First-principles data

We ran OFR2 on Ti2TaMo3 (Cmmm, no. 65) and found that its volume is 15.8 Å³/atom.
We ran PBEsol on ordered Sr0.5Ca0.5AuGa (P-3m1, no. 164) and found that its volume is 22.5 Å³/atom.